Task: estimate the rev-vdW-DF2 result for orthorhombic AtBr$_{3}$ in Cmc2$_{1}$ (in the unit cell of AtCl$_{3}$).
Answer: calculated direct band gap 0.730 eV

Task: estimate the DD-RSH-CAM+SOC result for orthorhombic NaBiZr$_{2}$O$_{6}$ in Imm2.
Answer: calculated direct band gap 4.712 eV

Task: estimate the RPA@r2SCAN result for hexagonal CaNbB$_{4}$ in P6/mmm.
Answer: formation energy per atom -0.54 eV per atom

Q: What does LDA give for rhombohedral Ca$_{2}$IrB in R3m?
A: The electronic density of states near the Fermi level (within about 0.2 eV) is 0.576 states/eV per atom, the direction-averaged ω$_{p}$ is 3.759 eV, the basal-plane Drude plasma energy ħω_p is 4.248 eV, the bare c-axis plasma frequency ω$_{p}$,c is 2.510 eV, the direction-averaged ρλ is 17.53 10⁻¹⁶ Ω m² and the in-plane ρλ product is 14.13 10⁻¹⁶ Ω m².

Q: What does r2SCAN+SOC give for cubic Nb$_{4}$Rh$_{4}$Sn$_{3}$Sb in P$\bar{4}$3m (-1% (111) biaxial strain)?
A: The electronic density of states near the Fermi level (within about 0.4 eV) is 0.842 states/eV per atom, the energy relative to the unstrained structure is 3.207 meV atom⁻¹ and the average in-plane stress (tensile positive) is -2.684 GPa.

Task: estimate the PBEsol+SOC result for AuNi5 in Cmmm.
Answer: net magnetic moment μ 0.45 μB per atom

Q: What does mBJ give for BeMg3Te4 in Cm (-1.5% uniaxial strain along [010])?
A: The calculated band gap E$_{g}$ is 3.15 eV.

Task: estimate the r²SCAN result for orthorhombic W$_{2}$IrNi in Pmm2 (uniaxial strain ∥ [100]: -3%) (remark: without LO-TO splitting).
Answer: highest phonon wavenumber at q = 0 (without LO–TO splitting) 229 1/cm

Task: estimate the HSE06 result for triclinic SiGeN$_{2}$O in P1 (-0.75% (001) biaxial strain).
Answer: calculated direct band gap 5.498 eV, energy relative to the unstrained structure 1.079 meV atom⁻¹ and average in-plane stress (tensile positive) -1.880 GPa

Q: What does vdW-DF-cx give for monoclinic ordered HgSn$_{0.5}$Ge$_{0.5}$AsP in C2 (remark: doubtful: it includes the strain energy of another functional's geometry)?
A: The excess enthalpy over a mechanical mixture of I$\bar{4}$ Hg$_{2}$SnGeP$_{4}$ and I$\bar{4}$ Hg$_{2}$SnGeAs$_{4}$ is 5.012 meV atom⁻¹.

Task: estimate the PET-OMAD-S (machine-learned potential) result for SrCa2Zn3 in P4/mmm (remark: without LO-TO splitting).
Answer: highest phonon wavenumber at q = 0 (without LO–TO splitting) 175 1/cm

Q: What does r²SCAN give for Ti4GaN2S in P-6m2?
A: The cell volume per atom is 12.5 Å3/atom.